Crystal  System  Method  Remark  Valence band maximum of the slab's upper half relative to vacuum [eV]  Lowest unoccupied state in the upper half of the slab, referenced to the vacuum level [eV]
fluorinated rutile GeO2(110), with 5.6 terminal F and 5.6 bridging F per nm², after adsorbing 0.9 HF per nm²  1.07 nm² cell  r2SCAN+rVV10  sensitive to the slab's thickness  -9.94  -7.15
Ge(110), with one H on each top Ge atom, after adsorbing 4.4 HCl per nm²  1.36 nm² cell  r2SCAN+rVV10  a rebuilt layer, which a real surface needn't reach; this method missed its lab check on level shifts  -6.10  -4.23
initially bare α-Al2O3(1-102), after replacing 4.1 O per nm² by S  surface area of 1.22 nm² per cell  HSE06//r2SCAN+rVV10  -  -7.34  -2.58
Si(100) slab with I surface coverage of 10.2 atoms per square nanometre, built from the bare p(2×2) surface with buckled dimers  surface area of 1.18 nm² per cell  r2SCAN+rVV10  a rebuilt layer, which a real surface needn't reach; this method missed its lab check on level shifts  -5.79  -4.33
AlN(0001) at 3 F per 4 top-layer Al, in which 4.0 N atoms per nm² have each been replaced by 3 F  surface area of 1.00 nm² per cell  r2SCAN+rVV10  a rebuilt layer, which a real surface needn't reach; the polar slab has an unscreened field  -8.38  -3.40
initially bare tetragonal SrTiO3(001), SrO-ended, after replacing 2.5 O per nm² by 2 Br each  1.21 nm² cell  HSE06//r2SCAN+rVV10  a rebuilt layer, which a real surface needn't reach  -7.48  -4.15